First-principles data

Task: estimate the transition-state theory on r²SCAN+rVV10 (no better than guessing on published processes) result for the initial uptake of MoO2Cl2 after the inhibitor (dimethylamino)trimethylsilane (100 Pa; a layer with a one-molecule gap in each cell wherever it stays) on TiN(111), with a full layer of NH in the places of the next N versus amorphous HfO2 with 6.7 OH per nm² (P_prec = 10 Pa) (remark: this method missed its lab check on sticking probabilities; first steps on ideal surfaces, not a film's selectivity; one patch of a glass that a learned potential made; the limits are for a further step that takes 1 s or no time; this approach missed its lab check on selectivity).
Answer: lower limit of log10 of the uptake rate on NH-covered TiN over that on HfO2 (250 °C) -4.4 and upper limit of log10 of the uptake rate on NH-covered TiN over that on HfO2 (250 °C) -0.4